First-principles data

Formula & System & Theory & Activation entropy at 298 K and 1 bar (from separated reactants, singlet path) [J/(mol K)] & Zero-point contribution to the activation enthalpy (from separated reactants, singlet path) [kJ/mol] \\
\hline
gas-phase protolysis Rh(EtCp)(chd) + HI → Rh(chd)I + EtCpH & EtCpH: 1-ethylcyclopentadiene, chd: 1,3-cyclohexadiene & ωB97X-D3(BJ) & -151.9 & 0.3 \\